Computed values

crystal  space group  system  functional  remark  result
Mg2Cd2S3Te  P3m1  (11-20) surface plane, 6.3 Å film  sX-LDA  -  VBM depth below vacuum 6.07 eV
In2TeS4  I4/m  (100) surface, 3.6 Å film  HISS+SOC  -  theoretical direct band gap 0.663 eV
In3Ga4P6As  Cm  neutral arsenic-on-gallium antisite defect (AsGa) (site 4 of 4), 28-atom cell, from the pure elements  N12  doubtful: it includes the strain energy of another functional's geometry  energy of formation 2.21 eV
ZrTiMo2C4  C2/m  (010) surface plane, 4.6 Å film  DFT-PBEsol  -  surface energy 3.19 J/m²
Li2NbVSe4  P-6m2  (11-20) surface, 6.8 Å film  DFT-PBEsol  -  theoretical energy band gap 0.00 eV
Cd3ZnS4  R3m  mercury dopant on a zinc site (HgZn), 1 in 4  HISS  -  theoretical maximum gap around the Fermi energy 2.574 eV; theoretical energy of the lowest unoccupied state relative to the highest occupied state 2.574 eV
TaNb4Ge3  I4/mcm  -  DFT-r2SCAN  -  lattice constant a 10.16 Å; lattice parameter c 5.160 Å; density ρ 9.601 g/cm3; mean NN distance 2.669 Å; shortest interatomic distance d_min 2.580 Å
ScHfTe4  P2/m  free-standing 2D crystal, 3 layers  DFT (LDA)  -  work function Φ 5.60 eV
La8As3PS4  R-3m  neutral As-on-S antisite (site 2 of 2), 32-atom cell  DFT-PBEsol  -  DOS near EF (about ±0.4 eV) 0.362 states/eV per atom
Ba4Sn2SiGe9  Cm  -  HSE12s  -  DOS near EF (about ±0.4 eV) 0.351 states/eV per atom
HfTaSe2Te2  P2/m  free-standing 2D crystal, 2 layers  DFT (LDA)  -  DOS near EF (about ±0.2 eV) 0.476 states/eV per atom
stannite copper zinc germanium selenide  I-42m  vanadium dopant on a copper site, 1 in 8  DFT-r2SCAN  -  lattice constant a 5.630 Å; lattice parameter c 11.24 Å; mean distance between the dopant and its 4 nearest neighbours 2.471 Å; relative change in volume per atom 2.265 %